Computed values

r2SCAN-D4//ωB97X-D3(BJ) predicts that the electron-induced loss of a singly charged chlorine cation from gas-phase InCl<sub>2</sub>(NSi<sub>2</sub>H<sub>6</sub>) leaving neutral InCl(NSi<sub>2</sub>H<sub>6</sub>) and 2 free electrons (remark: not checked against measurements) has a thermodynamic threshold (T = 0 K) of 16.74 eV.